Simulation summary

With HSE, we obtain for tetragonal Ca2MgCu4 in I4/mcm an average DOS within approximately ±0.4 eV of the Fermi level of 0.381 states/eV per atom.
With r2SCAN+SOC, we obtain for a neutral vacancy on the rhodium sublattice (VRh) (9-fold site) in triclinic Y3Rh4In7 in P-1 (28 atoms per supercell, pure elements as reference) (remark: doubtful: it includes the strain energy of another functional's geometry) a formation energy of 0.95 eV.
Calculations on hexagonal TaNbN2(10-10) in P-62m (5.9 Å thick film) with GGA-PBEsol (remark: doubtful) yield an average DOS within approximately ±0.2 eV of the Fermi level of 0.623 states/eV per atom.
Calculations on tetragonal LaCu2BiO2Se2 in P4mm with B3LYP yield a calculated maximum gap around the Fermi energy of 1.167 eV and a calculated occupied-unoccupied gap of 1.167 eV.
With GGA-PBEsol, we obtain for orthorhombic HfTa5Mo6 in Immm (remark: without LO-TO splitting) a maximum zone-center phonon frequency (no LO-TO splitting) of 233 1/cm.
Calculations on boron on the carbon site (BC) in hexagonal Ti6CSb2 in P-62m (1 out of 6) with GGA-PBEsol yield a substitution energy of -0.55 eV.
Calculations on vanadium on the titanium site (14-fold site) in trigonal Ti10Sn7 in P-31m (1 out of 20) with optB88-vdW (remark: doubtful: it includes the strain energy of another functional's geometry) yield a substitution energy of 0.68 eV.
With r²SCAN, we obtain for Au6AgIn3 in P21/m a shortest interatomic distance of 2.742 Å.